[r2SCAN+rVV10] HF adsorbed on bare monoclinic ZrO2(001), coverage 0.93 per nm², reacted: split into F (on Zr) and H (on O), 1 F-H bond opened (remark: the surface is metastable, as it has a lower form): min. d(F–Zr), adsorbate F to surface Zr = 1.97 angstrom, min. d(H–O), adsorbate H to surface O = 0.97 angstrom, shortest H-bond distance r(H···F), surface O-H donor = 1.95 angstrom